bare W(110) surface, surface W atom (bonded to 10 W, and to C and O of the adsorbate; 0.2 Å above the adsorbate-free surface's top heavy atom; one of 2 alike) beside reacted acetic acid (split into C2H4O (on W) and O (on W)), coverage 0.88 per nm² | r²SCAN ΔSCF on r²SCAN+rVV10 geometries (remark: its lab check passed, but had no case like this; other products may be lower) | Fermi-referenced W 4f7/2 XPS binding energy calibrated to a single measured peak: 31.42 eV | W 4f7/2 relative binding energy (substrate line set to zero): 0.03 eV | W 4f7/2 XPS shift due to initial-state effects, measured from the substrate's own peak: 0.15 eV | screening component of the substrate-referenced tungsten 4f7/2 binding-energy shift: -0.12 eV